Calculated properties

r2SCAN+rVV10 predicts that HfCl4 adsorbed on a full inhibitor layer of butanal (bound by butanal → C4H7O* + ½ H2; 3.8 per nm²), less one molecule per cell, on Ru (0001), bare (surface cell area 1.57 nm²) (remark: the inhibitors move aside, over an unknown barrier) has a shortest adsorbate–surface Cl–Ru distance (Cl of the adsorbate, Ru of the surface) of 2.43 Å, a shortest adsorbate–surface Hf–Ru distance (Hf of the adsorbate, Ru of the surface) of 2.78 Å, a shortest hafnium–oxygen distance, from the molecule to an inhibitor of 2.04 Å, a Δz of the precursor's Hf from the undisturbed layer's top heavy atom, positive above it of -1.9 Å and an adsorbate net charge from Bader analysis of -0.16 e.